Simulation summary

| Crystal | Case | Method | Remark | Result |
|---|---|---|---|---|
| pair of neutral Mn and Ru atoms in vacuum | for the lowest-energy unrestricted determinant found | scalar-relativistic ωB97M-V | unlike r2SCAN's | excess of α over β electrons at an interatomic distance of 1.3 Å 1; excess of α over β electrons at an interatomic distance of 1.6 Å 1 |
| pair of neutral He and Sc atoms in vacuum | for the lowest-energy unrestricted determinant found | scalar-relativistic r2SCAN | spin-contaminated, so the true ground state's may differ | excess of α over β electrons at an interatomic distance of 3.25 Å 1; excess of α over β electrons at an interatomic distance of 3.5 Å 1 |
| an isolated pair of neutral Mg and Sb atoms | lowest electronic state found, spin-unrestricted | scalar-relativistic Hartree-Fock | unlike r2SCAN's | excess of α over β electrons at an interatomic distance of 0.25 Å 3; excess of α over β electrons at an interatomic distance of 0.3 Å 1; excess of α over β electrons at an interatomic distance of 2.2 Å 3; excess of α over β electrons at an interatomic distance of 2.4 Å 3 |
| pair of neutral O and Ca atoms in vacuum | for the lowest-energy unrestricted determinant found | scalar-relativistic ωB97M-V | unlike r2SCAN's | excess of α over β electrons at an interatomic distance of 0.125 Å 2; excess of α over β electrons at an interatomic distance of 0.15 Å 2; excess of α over β electrons at an interatomic distance of 0.2 Å 2; excess of α over β electrons at an interatomic distance of 0.25 Å 2; excess of α over β electrons at an interatomic distance of 0.3 Å 2; excess of α over β electrons at an interatomic distance of 0.35 Å 2 |
| pair of neutral Ar and Se atoms in vacuum | for the lowest-energy unrestricted determinant found | scalar-relativistic Hartree-Fock | unlike r2SCAN's | excess of α over β electrons at an interatomic distance of 0.8 Å 2 |
| pair of neutral F and Hg atoms in vacuum | for the lowest-energy unrestricted determinant found | scalar-relativistic r2SCAN | - | excess of α over β electrons at an interatomic distance of 0.25 Å 1; excess of α over β electrons at an interatomic distance of 0.3 Å 1; excess of α over β electrons at an interatomic distance of 0.35 Å 1; excess of α over β electrons at an interatomic distance of 0.4 Å 1; excess of α over β electrons at an interatomic distance of 0.45 Å 1; excess of α over β electrons at an interatomic distance of 0.5 Å 1 |
| pair of neutral Ag and La atoms in vacuum | for the lowest-energy unrestricted determinant found | scalar-relativistic r2SCAN | spin-contaminated, so the true ground state's may differ | excess of α over β electrons at an interatomic distance of 0.6 Å 2 |
| pair of neutral Pd and La atoms in vacuum | for the lowest-energy unrestricted determinant found | scalar-relativistic LDA | unlike r2SCAN's | excess of α over β electrons at an interatomic distance of 0.45 Å 1; excess of α over β electrons at an interatomic distance of 0.7 Å 1 |
| an isolated pair of neutral Mn and In atoms | lowest electronic state found, spin-unrestricted | scalar-relativistic ωB97M-V | unlike r2SCAN's | excess of α over β electrons at an interatomic distance of 1.4 Å 2 |
| pair of neutral Cl and Hg atoms in vacuum | for the lowest-energy unrestricted determinant found | scalar-relativistic r2SCAN | - | excess of α over β electrons at an interatomic distance of 0.3 Å 1; excess of α over β electrons at an interatomic distance of 0.35 Å 3; excess of α over β electrons at an interatomic distance of 0.4 Å 3; excess of α over β electrons at an interatomic distance of 0.45 Å 1; excess of α over β electrons at an interatomic distance of 0.5 Å 1; excess of α over β electrons at an interatomic distance of 0.6 Å 1 |
| pair of neutral Mn and I atoms in vacuum | for the lowest-energy unrestricted determinant found | scalar-relativistic MP2 | unlike r2SCAN's | excess of α over β electrons at an interatomic distance of 1 Å 0.00; excess of α over β electrons at an interatomic distance of 1.2 Å 2 |
| pair of neutral Li and Hg atoms in vacuum | for the lowest-energy unrestricted determinant found | scalar-relativistic r2SCAN | - | excess of α over β electrons at an interatomic distance of 0.9 Å 1; excess of α over β electrons at an interatomic distance of 1 Å 1; excess of α over β electrons at an interatomic distance of 1.1 Å 1; excess of α over β electrons at an interatomic distance of 1.2 Å 1; excess of α over β electrons at an interatomic distance of 1.3 Å 1; excess of α over β electrons at an interatomic distance of 1.4 Å 1 |
| pair of neutral C and Sc atoms in vacuum | for the lowest-energy unrestricted determinant found | scalar-relativistic Hartree-Fock | unlike r2SCAN's | excess of α over β electrons at an interatomic distance of 0.15 Å 3; excess of α over β electrons at an interatomic distance of 0.2 Å 1; excess of α over β electrons at an interatomic distance of 1.5 Å 3 |
| pair of neutral Sr and Cd atoms in vacuum | for the lowest-energy unrestricted determinant found | scalar-relativistic LDA | unlike r2SCAN's | excess of α over β electrons at an interatomic distance of 2.4 Å 0.00; excess of α over β electrons at an interatomic distance of 2.6 Å 0.00 |
| an isolated pair of neutral Br and Sn atoms | lowest electronic state found, spin-unrestricted | scalar-relativistic r2SCAN | - | excess of α over β electrons at an interatomic distance of 0.8 Å 1; excess of α over β electrons at an interatomic distance of 0.9 Å 1; excess of α over β electrons at an interatomic distance of 1 Å 1; excess of α over β electrons at an interatomic distance of 1.1 Å 1; excess of α over β electrons at an interatomic distance of 1.2 Å 1; excess of α over β electrons at an interatomic distance of 1.3 Å 1 |
| pair of neutral Mo and Sb atoms in vacuum | for the lowest-energy unrestricted determinant found | scalar-relativistic r2SCAN | spin-contaminated, so the true ground state's may differ | excess of α over β electrons at an interatomic distance of 1.4 Å 1; excess of α over β electrons at an interatomic distance of 2.2 Å 3; excess of α over β electrons at an interatomic distance of 2.4 Å 3 |